DFT results

[DFT-r2SCAN] Ag1 Ba1 Ge1 Mg2 [I4mm]: colour CIELAB (L*) = 80, colour CIELAB (a*) = -5, colour CIELAB (b*) = 3, colour CIELAB (C*) = 6
[DFT-r2SCAN] Li2 O1 S2 Si1 [Cmc21]: energy above hull = 39 meV/atom, cohesive energy = 4.49 eV/atom, density = 1.98 g/cm³
[DFT-r2SCAN] Co2 Fe1 Hf4 [R-3m]: mean Bader basin volume (Hf) = 15.6 Å³, mean Bader basin volume (Fe) = 16.6 Å³, mean Bader basin volume (Co) = 20.6 Å³
[DFT-r2SCAN] Au2 Cu2 Zn7 [C2/m]: states at Fermi level with spin-orbit coupling = 0.20 per eV per atom
[DFT-r2SCAN] MgPdSn2 [P21/m]: reflectance (450 nm) = 64 %, reflectance (550 nm) = 63 %, reflectance (633 nm) = 64 %, reflectance (650 nm) = 64 %
[DFT-r2SCAN] SrFe4Sn6 [Fmm2], 119Sn Mössbauer spectrum: mean isomer shift against CaSnO3 or SnO2 = 2.20 mm/s
[DFT-r2SCAN] Hf1 In1 Nb1 O6 [P-31c]: electron density of states mass = 1.5 m_e, effective density of conduction states at 300 K = 4.7e+19 per cm³, distance to the next conduction band = 0.52 eV, hole mass = 2.7 m_e, hole density of states mass = 8.3 m_e, effective density of valence states at 300 K = 6e+20 per cm³
[DFT-r2SCAN] Sr3Mg7Ag2 [R-3m]: nearest neighbours (Mg–Ag) = 2.85 Å, nearest neighbours (Mg–Mg) = 3.15 Å, nearest neighbours (Sr–Ag) = 3.64 Å, nearest neighbours (Sr–Mg) = 3.70 Å